formula; system; method; remark; ΔE_FS of a substitutional solute, bulk RuAl site to RuAl fracture surface (negative if bound) [eV]
Ru-site Si at the coincidence interface of RuAl(110) on O-terminated α-quartz SiO2(0001); one solute atom per 1.26 nm², matched at 10:6 surface cells, rotated by 0°, SiO2 strained by 1.1% and -1%; r2SCAN; "not checked against measurements; an idealized interface, with no sites tried inside the SiO2; the partner has distorted; may not be fully relaxed; the host has moments that may be an artifact; the interface was relaxed in a higher electronic state; the conductor would break within itself first; the fracture surfaces are metastable; the bare oxygen-rich face may have a lower form"; -2.83